First-principles data

Within r2SCAN, of the electrons alone, at long wavelengths, CsGeI3 (R3m) is found to have a birefringence of 0.021 and a refractive index of 2.611.
Within r2SCAN+rVV10, CuFeGa2Te4 (P3m1) is found to have a formation energy of -0.24 eV per atom.
Within PBEsol, ZrRuB3 (Cmcm) is found to have a formation energy of -0.74 eV per atom.
Ba2C6As (R-3m) was studied in r2SCAN+rVV10, where its volume equals 17.0 Å³ per atom.
2H-PbI2 was studied in PBEsol, with HSE06's band energies, where its hole mobility in the basal plane equals 24 cm²/(V s) and its acoustic phonons' share of the holes' resistance, to the nearest 5% equals 5 %.
Within Boltzmann equation in r2SCAN, SrTh2N2F4 (I4/mmm) (temperature: 300) is found to have a mean lattice thermal conductivity at 300 K by the Boltzmann equation in r2SCAN of 6.53 W/(m K).
CoMoN2 (P63/mmc) was studied in r2SCAN, where its largest atomic moment equals 2.26 μB, its magnetisation equals 0.00 T and its lead of parallel spins over the best other order equals -79 meV per magnetic atom.
ThBi2Te (Cmcm) was studied in rev-vdW-DF2, where its magnetic moment equals 0.00 μB per atom.
Within LDA, RbBiTi2O6 (Imm2) (remark: without LO-TO splitting) is found to have a highest zone-center phonon of 809 cm⁻¹.
Within r2SCAN, NaAu (R-3m) is found to have a formation energy of -0.35 eV per atom.
Within r2SCAN, for one domain at 0 K, K2Li(SCN)3 (Pna2_1) is found to have a size of the longitudinal piezoelectric coefficient d along c of 2.7 pC/N.
Pd3Te2 (Cmcm) was studied in r2SCAN, where its formation energy equals -0.34 eV per atom.
CsNaPdP2 (Cmcm) was studied in HSE06, where its theoretical band gap equals 1.28 eV.
Ca2WO5 (P21/c) was studied in HSE06, where its volume equals 12.5 Å³ per atom.
BaPt3P (P4mm) was studied in PBEsol, where its density equals 13.27 g/cm³ and its states at Fermi level equals 0.63 per eV per atom.
BiAsO4 (I4_1/amd) was studied in DD-RSH-CAM with spin-orbit coupling, where its theoretical excess of the least direct gap over the band gap by DD-RSH-CAM equals 0.06 eV.